Simulation summary

rhombohedral FeSc2SrO6 (R-3, No. 148); PET-OMat-S (machine-learned potential); elastic constant C11 219.7 GPa; elastic constant C12 83.89 GPa; elastic constant C13 34.72 GPa; elastic constant C33 199.0 GPa; elastic constant C44 -8.71 GPa
rhombohedral ZnPb4S2Se3 (R-3m, No. 166); r2SCAN (remark: doubtful: the cell is unstable against strain in DFT); elastic constant C11 58.34 GPa; elastic constant C12 70.62 GPa; elastic constant C13 44.61 GPa; elastic constant C33 89.30 GPa; elastic constant C44 20.79 GPa
cubic TlLiGeF6 (F-43m, No. 216); PBEsol; elastic constant C11 37.45 GPa; elastic constant C12 39.80 GPa; elastic constant C44 18.52 GPa; shear modulus (Hill average) 7.54 GPa; Young's modulus (Hill average) 21.05 GPa
tetragonal Ta4Ti4TeSe3 (I4mm, No. 107), on the lattice of Hf4Ta4TeSe3; r2SCAN+D3(BJ) (remark: doubtful); elastic constant C11 180.1 GPa; elastic constant C12 30.05 GPa; elastic constant C33 26.74 GPa; Poisson's ratio (Hill average) 0.155; longitudinal speed of sound in a polycrystal 3.135 km/s; elastic Debye temperature 238.8 K
tetragonal CuRuW (I4mm, No. 107); PBEsol (remark: doubtful: the cell is unstable against strain in DFT); elastic constant C11 255.2 GPa; elastic constant C12 309.8 GPa; elastic constant C13 217.1 GPa; elastic constant C33 389.2 GPa; elastic constant C44 141.1 GPa
tetragonal Al3PtIr2 (P4/mmm, No. 123), on the lattice of Co2PtAl3; SevenNet-l3i5 (machine-learned potential); elastic constant C11 346.1 GPa; elastic constant C12 329.1 GPa; elastic constant C13 339.9 GPa; elastic constant C33 307.5 GPa; elastic constant C44 112.6 GPa
cubic CuPdPtFe (F-43m, No. 216); MACE-MPA-0 (machine-learned potential); elastic constant C11 157.9 GPa; elastic constant C12 196.4 GPa; elastic constant C44 106.9 GPa
tetragonal In3Ag4MgCa2 (P-4m2, No. 115); PET-MAD-S 1.6 (machine-learned potential); elastic constant C11 46.96 GPa; elastic constant C12 52.43 GPa; elastic constant C13 48.93 GPa; elastic constant C33 84.96 GPa; elastic constant C44 23.19 GPa
As4GeS8 (F-43m); PET-OMat-S (machine-learned potential); elastic constant C11 35.25 GPa; elastic constant C12 38.75 GPa; elastic constant C44 9.93 GPa
BaO (P63mc); SG4; elastic constant C11 72.18 GPa; elastic constant C12 74.30 GPa; elastic constant C13 23.91 GPa; elastic constant C33 50.69 GPa; elastic constant C44 19.83 GPa
rhombohedral Sn6NO (R-3, No. 148); PET-OMat-S (machine-learned potential) (remark: doubtful: it relaxed to a cell whose proportions differ from the given one's by over 8%); elastic constant C11 69.73 GPa; elastic constant C12 64.12 GPa; elastic constant C13 58.77 GPa; elastic constant C33 64.36 GPa; elastic constant C44 5.82 GPa
rocksalt uranium monoantimonide; PET-OMat-S (machine-learned potential); elastic constant C11 174.6 GPa; elastic constant C12 3.14 GPa; elastic constant C44 -0.24 GPa